First-principles data

Calculations on WTa2N3 [No. 155] with WC (remark: doubtful: it includes the strain energy of another functional's geometry) yield a WN–TaN mixing energy (P-6m2 endmembers as reference) of -12.83 meV per atom.